First-principles data

When Si(111), with one H on each top Si atom, after adsorbing 2.6 HCl per nm² (1.15 nm² cell) is calculated with r²SCAN+rVV10 (remark: a rebuilt layer, which a real surface needn't reach; this method missed its lab check on level shifts), the shift of the vacuum level from the unmodified surface, relative to the potential deep in the slab is 0.38 eV.

When a Zn atom (neighbours O at 1.97, 1.99 and 2.01 Å; H at 1.67 Å; nearest metal Zn at 3.00 Å; 1.67 Å from the defect) at interstitial H (charge 0; as H on metal; nearest metals Zn at 1.7 Å, Zn at 1.7 Å, In at 2.8 Å, Zn at 3.0 Å and In at 3.0 Å) in amorphous In-Zn oxide (In:Zn = 1:5) is calculated with r2SCAN (remark: a learned potential made the glass; the structure isn't a minimum in HSE06; the isotropic part lacks core polarization; this form is never the stable one in HSE06), the isotropic ⁶⁷Zn hyperfine coupling constant is -19.4 MHz, the ⁶⁷Zn HFC tensor principal value of least magnitude is -12.1 MHz, the ⁶⁷Zn HFC tensor principal value of intermediate magnitude is -19.6 MHz and the ⁶⁷Zn hyperfine tensor eigenvalue of greatest magnitude is -26.4 MHz.

When interstitial Si in beta-Si3N4 (P63/m) (net spin 0 μB at charge -2 and 1 μB at charge -3) is calculated with HSE06, the charge-state transition level (−2/−3) referenced to the VBM is 4.92 eV and the charge-state transition level (−2/−3) under the CBM is 0.84 eV.

We ran r²SCAN+rVV10 on Gd-doped layered hexagonal Ga0.75Sc0.25N (4.17% of cation sites, layers held flat) (stress-free, one quasi-random Ga34Sc12Gd2N48 cell) (remark: not checked against measurements) and found that its relative energy with respect to the wurtzite phase is 249.6 meV per formula unit.

We ran ωB97M-V//ωB97X-D3(BJ) on Cl⁻ formation from gaseous GaClBr2 by electron-induced ion-pair dissociation, leaving GaBr2⁺ (remark: not checked against measurements) and found that its thermodynamic threshold energy at 0 K is 8.27 eV.

When tetragonal LaSi2 (lanthanum disilicide) (I4_1/amd) is calculated with RPBE + defect scattering theory (remark: not checked against measurements), the ρ_0 per at.% excess La (dilute limit, Si vacancies) is 63.9 μΩ cm and the ρ_0 per at.% excess Si (dilute limit, La vacancies) is 17.8 μΩ cm.

We ran transition-state theory on r²SCAN+rVV10 on the reaction O-H* + Ru(EtCp)2 → O-Ru(EtCp)* + EtCpH (Ru(EtCp)2 = bis(ethylcyclopentadienyl)ruthenium) on amorphous Al2O3 with 7.2 OH/nm² (1.11 nm² cell, gas at 10 Pa) (remark: not checked against measurements; one patch of a glass that a learned potential made; the slab has a lower form) and found that its E_a,des of the gaseous product at 250 °C (Arrhenius) is 1.03 eV, its log10 A (s⁻¹) for desorption of the gaseous product at 250 °C is 20.2 and its log10 of the rate coefficient for desorption of the gaseous product in s⁻¹ at 250 °C is 10.3.

We ran ωB97M-V//ωB97X-D3(BJ) on gaseous HfCl3(OCH2CF3) (name: trichloro(2,2,2-trifluoroethoxo)hafnium) and found that its energy change of the cation on relaxation from the neutral geometry (with rearrangement) is -1.02 eV and its anion relaxation energy (E_relaxed − E_neutral geometry) is -0.94 eV.

When an O atom (bonded to 1 In and 3 Zn; 3.34 Å from the defect) at an O vacancy holding two H (charge +2; as one H on metal and a hydroxyl; the missing O was bonded to 2 In and 2 Zn; nearest metals Zn at 2.0 Å, In at 2.1 Å, In at 2.6 Å, Zn at 3.0 Å and Zn at 3.0 Å) in indium zinc oxide (amorphous, 1 In per 2 Zn) is calculated with r2SCAN (remark: such values missed their lab check; a learned potential made the glass), the NQCC C_Q for ¹⁷O is -2.75 MHz and the η (EFG) is 0.49.

We ran ωB97X-D3(BJ) on gaseous Rh(C5Me5)(C2H4)⁻ (doublet, anion of: (ethylene)(pentamethylcyclopentadienyl)rhodium) and found that its q_Hirshfeld(Rh) is 0.19 e, its Hirshfeld charge on the pentamethylcyclopentadienyl ligand is -0.66 e, its Hirshfeld charge on the C2H4 ligand is -0.53 e, its Hirshfeld atomic spin population of rhodium is 0.78, its Hirshfeld spin population on the pentamethylcyclopentadienyl ligand is 0.18 and its Hirshfeld spin population on the ethylene ligand is 0.03.

When the bond-breaking step that turns adsorbed CH2NH2 into adsorbed CHNH2 plus hydrogen adatom on Al/Co-terminated CoAl(110) is calculated with harmonic transition-state theory on optB88-vdW//rev-vdW-DF2 (remark: the same calculation in rev-vdW-DF2 missed its lab check on barriers), the lg(k_fwd/s⁻¹) at 200 °C is 11.5, the lg(k_fwd/s⁻¹) at 300 °C is 11.8, the lg(k_fwd/s⁻¹) at 400 °C is 12.1 and the log10(k_rev/s⁻¹) at 300 °C, per site at unit coverages is 8.6.

We ran r²SCAN+rVV10//rev-vdW-DF2 on the bond-breaking step that turns adsorbed SiH3I into adsorbed SiH3 plus iodine adatom on Si/Ti-terminated Ti5Si3(0001) (remark: the same calculation in rev-vdW-DF2 missed its lab check; run without spin, with rev-vdW-DF2's change with spin added; the program warned about an electronic state; an adsorbate has partly split; it probably has a faster way to split) and found that its reaction barrier measured from the adsorbed reactant is 0.50 eV.

We ran r2SCAN on O vacancy with 2 added H atoms near the amorphous Al2O3/amorphous In3GaZn2O8 interface (0.4 Å into the amorphous In3GaZn2O8 from interface 1) (remark: one site in one model; a metastable level in HSE06; the glass itself may hold the carrier; the passivant doesn't stay bonded at the defect; includes a wider rearrangement of the stack; the same calculation in HSE06 missed its lab check) and found that its (+3/+2) charge transition level above the a-In3GaZn2O8 VBM is 0.02 eV.

When the gas-phase dissociation InMe2(vinyl)⁺ → InMe(vinyl) + CH3⁺ is calculated with ωB97M-V//ωB97X-D3(BJ) (remark: not checked against measurements), the dissociation energy (T = 0 K) is 4.34 eV.

We ran HSE06 on r²SCAN+rVV10 geometries on TiO2 (brookite, 5 Sn in place of Ti per 8 f.u. cell) (one quasi-random cell, stress-free) (remark: the same calculation in r2SCAN+rVV10 missed its lab check; these methods wrongly put other TiO2 phases below rutile; the brookite cell's phonons weren't tested) and found that its ΔE vs. rutile is 81.0 meV per formula unit.

When atomic Br adsorbed on Si/Ti-terminated C54-TiSi2(131) (axes a < b < c) is calculated with r²SCAN+rVV10//rev-vdW-DF2 (remark: the same calculation in rev-vdW-DF2 missed its lab check on binding energies), the Gibbs adsorption energy within the harmonic approximation at 200 °C and 10 Pa is -2.88 eV, the Gibbs adsorption energy within the harmonic approximation at 300 °C and 10 Pa is -2.68 eV and the Gibbs adsorption energy within the harmonic approximation at 400 °C and 10 Pa is -2.48 eV.

When the reaction PH3(g) → PH2* + H* (dissociative adsorption) at the two atoms of one dimer (bare Ge and bare Ge) on clean Si0.75Ge0.25(001)-(2×1), coherently strained to the Si lattice constant (−1.0%) (2.36 nm² cell) is calculated with HSE06-D3(BJ)//r²SCAN+rVV10 (remark: r2SCAN+rVV10 missed its lab check on barriers; one random arrangement of the alloy), the TS energy vs. separated reactants is -0.17 eV and the reverse reaction barrier is 1.50 eV.

We ran r²SCAN ΔSCF on r²SCAN+rVV10 geometries on a C atom (in C8H20N2Si; bonded to 3 H and C; C-C 1.53 Å; one of 3 alike) of reacted SiH2(NHtBu)2 (split into C8H21N2Si (on Ru) and H (on Ru)) on bare Ru(0001) (coverage 0.63 per nm²) (remark: its lab check passed, but had no case like this; other products may be lower; a charge-transfer final state, so the main line may lie higher) and found that its C 1s core-electron binding energy (CEBE) from E_F on a scale anchored to one measured line is 284.69 eV.

When the (001) face of Hf0.5Zr0.5O2 in the monoclinic P21/c phase (with water at a chemical potential of -1.5 eV from a free molecule's energy at 0 K, lowest termination found) is calculated with r²SCAN+rVV10 (remark: not checked against measurements), the water coverage is 3.8 H2O per nm².

We ran r2SCAN on an In atom (bonded to 6 O; to 5 O without the defect; 3.35 Å from the defect) at an O vacancy (charge +2; the missing O was bonded to 3 In; nearest metals In at 1.7 Å, In at 2.3 Å, In at 2.4 Å, In at 3.1 Å and In at 3.3 Å) in amorphous In-Ga-Zn-O (In:Ga:Zn = 10:1:1) (remark: not checked against measurements; a learned potential made the glass; includes a lasting rearrangement of the glass; without the cell's charged background, about 0.2 eV higher per unit of positive charge; with the core hole its sign may differ) and found that its In 1s BE shift (initial state only) vs. mean In BE of the defect-free film is 0.10 eV and its change in the atom's initial-state In 1s binding energy on introducing the defect is -0.22 eV.

When an In atom (bonded to 5 O; 3.72 Å from the defect) at an O vacancy (charge 0; the missing O was bonded to 1 In, 1 Ga and 1 Zn; nearest metals In at 1.4 Å, Ga at 1.4 Å, Zn at 2.6 Å, Zn at 3.4 Å and Zn at 3.5 Å) in amorphous InGaZnO4 of low density (5.24 g/cm³) is calculated with LAK on r²SCAN geometries (remark: such values missed their lab check, which had only other elements; a learned potential made the glass), the ¹¹⁵In quadrupolar coupling constant C_Q is 196 MHz.

When Cu(dmap)2 adsorbed on Cu(111) (dmap: 1-dimethylamino-2-propoxide) is calculated with r²SCAN+rVV10//rev-vdW-DF2 (remark: the same calculation in rev-vdW-DF2 missed its lab check on binding energies), the Gibbs adsorption energy within the harmonic approximation at 200 °C and 10 Pa is -1.25 eV, the Gibbs adsorption energy within the harmonic approximation at 300 °C and 10 Pa is -0.97 eV and the Gibbs adsorption energy within the harmonic approximation at 400 °C and 10 Pa is -0.68 eV.

When vacancy-assisted Al migration in cubic NbC (columbium carbide) (Fm-3m) (on C's site, paired with a vacancy of C) is calculated with r2SCAN (remark: not checked against measurements), the E_b(solute–vacancy), with E_b > 0 for attraction is -0.08 eV.

We ran DD-RSH-CAM on substitutional H on the O site (H(O)) in B-ditantalum pentoxide (on the 8f site with 2 Ta neighbours at a mean 1.92 Å) and found that its r_min(H–Ta), charge state q = +1 is 1.95 angstrom, its off-center distance of the H dopant, charge state +1 is 0.11 angstrom, its r_min(H–Ta), charge state q = 0 is 1.91 angstrom and its off-center distance of the H dopant, charge state 0 is 0.09 angstrom.

When the etch step (*O)3Si(CH3) + HF(g) + H2O(g) → (*O)3SiF + CH4(g) + H2O(g) (HF replacing CH3, with H2O as the proton's relay) on amorphous SiO2 with a surface Si-CH3 density of 4.1 nm⁻² (at the Si that starts bonded to O at 1.61, O at 1.64, O at 1.66 and C at 1.84 Å, whose 1.84 Å bond breaks, 1.45 nm² cell) is calculated with r²SCAN+rVV10 (remark: may include the release of crowding strain; one patch of a glass that a learned potential made; one site of one small amorphous model), the E_HOMO − E_vac of the slab (after the step, any gaseous product desorbed) is -7.38 eV, the vacuum-aligned lowest unoccupied level of the product slab, free of gaseous products is -1.38 eV and the change in supercell dipole along the outward surface normal, from the pre-reaction surface to the post-reaction surface free of gaseous products is -0.23 e Å.

When the product complex of the gas-phase ligand exchange Ti(CH3)Cl3 + AlH3 → TiHCl3 + AlH2(CH3) (singlet) is calculated with ωB97X-D3(BJ), the entropy difference ΔS vs. free reactants (298 K, 1 bar) is -135.6 J/(mol K), the length of the additional Ti-Al bond between the two reactants is 2.94 angstrom, the Ti–Al Mayer BO (additional inter-reactant bond) is 0.24, the length of the additional Ti-H bond between the two reactants is 1.77 angstrom, the Ti–H Mayer BO (additional inter-reactant bond) is 0.56 and the length of the additional Cl-Al bond between the two reactants is 2.26 angstrom.

When a Ga atom (bonded to 4 O; 2.56 Å from the defect) at interstitial H (charge -1; as a hydroxyl; nearest metals Zn at 2.4 Å, Zn at 2.5 Å, Zn at 2.6 Å, Ga at 2.6 Å and Zn at 3.0 Å) in amorphous In-Ga-Zn-O (In:Ga:Zn = 1:3:6) is calculated with LAK on r²SCAN geometries (remark: such values missed their lab check; a learned potential made the glass; metals trap two of the electrons, and in HSE06 such forms are almost never as stable as charge +1; includes a lasting rearrangement of the glass), the ⁷¹Ga quadrupolar coupling constant C_Q is 15.9 MHz.

We ran ωB97M(2)//PBE0-D3(BJ) on the gas-phase reaction InH3(C2H4) → InH3 + C2H4 (remark: this method missed its lab check) and found that its bond dissociation enthalpy at 298 K is 33.7 kJ/mol.

We ran PBE0-D3(BJ)//ωB97X-D3(BJ) on O⁻ formation from gaseous SOCl by electron-induced ion-pair dissociation, leaving SCl⁺ (remark: not checked against measurements) and found that its thermodynamic threshold energy at 0 K is 12.96 eV.

When a TaN(001)/a-HfO2/TaN(001) stack with 4.8 × 10¹⁴ cm⁻² of additional O (interface 2) is calculated with HSE06 (remark: one small model of the interface; this method failed its lab check), the Φ_Bn = E_C(oxide) − E_F(metal) is 1.51 eV.

When a surface N atom (bonded to 3 Ga; level with the surface's top heavy atom; one of 6 alike) of clean GaN(10-10) slab is calculated with r²SCAN ΔSCF on r²SCAN+rVV10 geometries (remark: its lab check passed, but had no case like this), the binding energy E_b of the nitrogen 1s level with respect to the vacuum level on a scale anchored to one measured peak is 400.98 eV, the N 1s core-level shift with respect to the substrate line is -0.81 eV, the initial-state component of the N 1s binding energy shift with respect to the substrate line is -0.92 eV and the final-state component of the N 1s CLS (referenced to the substrate line) is 0.11 eV.

We ran DLPNO-CCSD(T)/CBS//B3LYP-D4 plus ωB97M-V/SMD solvation on the aqueous-phase reaction of the OH⁻ anion with the cyclic silicon nitride cluster Si(OH)2NH(SiH2NH) that breaks the Si–N bond of Si(OH)2-NH (3 further explicit waters, etchant at 1 mol/L, associative path) (remark: this method missed its lab check; in ωB97M-V/SMD it lies below a neighboring minimum, so is no barrier from that side) and found that its ΔG(separated reactants → TS2) for Si–N bond cleavage with 2 transfers of H at 25 °C is -3.9 kJ/mol.